When Zr8Cr (No. 139) is calculated with HISS, the density of states within about 0.2 eV of the Fermi level is 1.176 states/eV per atom.

When tetragonal CrB is calculated with MVS, the density of states within about 0.2 eV of the Fermi level is 0.540 states/eV per atom.

We ran BLYP on MoIr3 (P63/mmc) (-0.5% biaxial strain in the (0001) plane) (remark: doubtful: the average over energy may be far from the value at the Fermi level itself, and can even change the other way) and found that its density of states within about 0.2 eV of the Fermi level is 0.626 states/eV per atom.

When CoCuAl (No. 107) (uniaxial [100] strain of -1.5%) is calculated with OFR2, the density of states within about 0.2 eV of the Fermi level is 0.476 states/eV per atom and the mean Fermi velocity is 3.971 10⁵ m/s.